First-principles data

formula, space group, case, theory, remark, result
intermetallic Ti3MoGa2, "Cmmm, No. 65", "(100) face, 6.4 Å thick layer", r2SCAN, -, mean distance to the nearest neighbour 2.704 Å; distance between the film's outermost nuclei 4.437 Å; shortest distance between two atoms 2.668 Å
magnesium mercury zinc telluride (Mg2HgZn2Te5), "Imm2, No. 44", "(100) face, 8.9 Å thick layer", LDA, -, ionization energy 5.57 eV
Ga3Al2P4Sb, "Imm2, No. 44", -, BLYP, doubtful: it includes the strain energy of another functional's geometry, formation energy -0.47 eV per atom
Ga3AlN3As, "Cm, No. 8", "In_Al defect (site 1 of 2), 1 in every 4 substituted", HSE06, -, density of states within about 0.4 eV of the Fermi level 0.023 states/eV per atom
intermetallic TiPd, "P4/mmm, No. 123", -, r2SCAN+rVV10, -, formation energy -0.54 eV per atom
TaVW4Mo2, P-4m2, "neutral W vacancy (site 3 of 3), 32-atom cell", TM, -, density of states within about 0.4 eV of the Fermi level 0.609 states/eV per atom
tantalum chromium sulfide (TaCr3S8), "R-3m, No. 166", -, AM05, -, density of states within about 0.4 eV of the Fermi level 0.535 states/eV per atom; spin polarisation near the Fermi level 75.42 %; largest spin moment on one atom 2.576 μB
nickel boride (Ni7B3), "P63mc, No. 186", "neutral V_Ni defect (site 3 of 3), 40-atom host supercell, B-rich regime", r2SCAN-L, doubtful: it includes the strain energy of another functional's geometry, formation energy 0.81 eV
intermetallic Mg14NbBi, "P-6m2, No. 187", "neutral V_Mg defect (next to 12 Mg), simulation box of 48 atoms", r2SCAN+SOC, -, density of states within about 0.4 eV of the Fermi level 0.453 states/eV per atom
calcium vanadium oxide (CaV2O5), "P21/m, No. 11", "Co_Ca defect, 1 in every 4 substituted", HSE06, -, lattice constant a 4.975 Å; lattice constant b 3.548 Å; lattice constant c 11.33 Å; change in volume per atom -0.948 %
CaYPt4In2, P-6m2, -, MS1, -, density of states within about 0.4 eV of the Fermi level 0.438 states/eV per atom
Nb4Mo3Rh, Pmmm, -, r2SCAN, -, density of states within about 0.4 eV of the Fermi level 0.631 states/eV per atom